First-principles data

Within r2SCAN+U+rVV10, népouite (1:1 nickel phyllosilicate) (P31m, no. 157) is found to have an energy of formation of -1.84 eV/atom. orthorhombic Mn2NbSbO8 (Imm2, no. 44) was studied in PBE, where its density equals 5.48 g/cm³, its energy above competing phases equals 56 meV/atom and its cohesive energy equals 5.38 eV/atom.